At the RPBE level, a nanosheet of WSTe (remark: doubtful) shows an ionization energy of 5.2 eV. At the PET-OMat-S+D3(BJ) (machine-learned potential) level, Al4Se3S (P3m1) shows a lowest optical phonon at the zone centre (negative if imaginary) of 10.63 cm⁻¹.